rhombohedral Na3NpSb3Se8 (R-3m) by r2SCAN+rVV10 → modulus of the antimony nuclear quadrupole coupling e²Qq/h 33.0 MHz, highest zero-field quadrupole resonance frequency of the Sb nuclei 9.42 MHz
monoclinic YIn2AlS6 (C2/c) by r2SCAN+rVV10 shifted to the HSE06 gap → RI at 589 nm (19° from the c axis) 2.42, index of refraction at 589 nm along a principal axis tilted 41° from a 2.50, refractive index nb at 589 nm 2.52
LaCeSi (I4/mmm) by r²SCAN → La 5d projected DOS at the Fermi level (states/eV per La atom) 0.56, La 4f projected DOS at the Fermi level (states/eV per La atom) 0.070, Ce 5d projected DOS at the Fermi level (states/eV per Ce atom) 0.82, Ce 4f projected DOS at the Fermi level (states/eV per Ce atom) 1.58, Si 3p projected DOS at the Fermi level (states/eV per Si atom) 0.18
triclinic C18H28N4O2S2Si (P-1) by r2SCAN+rVV10 → VB1–VB2 splitting 0.12 eV
tetragonal TaNi5Zn4 (P4/mmm) by r²SCAN → interband contribution to ε2 at 3 eV 9.1, interband contribution to ε2 at 5 eV 8.9
orthorhombic Pd2O3 (Cmmm) by r²SCAN → spontaneous magnetization 0.029 T, electron spin polarisation at εF -31 %
BaCoO2Cl (Cmcm) by HSE → largest sphere-integrated Co moment magnitude 1.72 Bohr magnetons
NiSeO4 (C2/c) by r2SCAN+U → Vzz(Ni) 18.5 ×10²¹ V/m², quadrupole asymmetry parameter for nickel 0.06, modulus of the nickel nuclear quadrupole coupling e²Qq/h 72.6 MHz, highest zero-field quadrupole resonance frequency of the Ni nuclei 36.3 MHz, Vzz(Se) -1.57 ×10²¹ V/m², quadrupole asymmetry parameter for selenium 0.67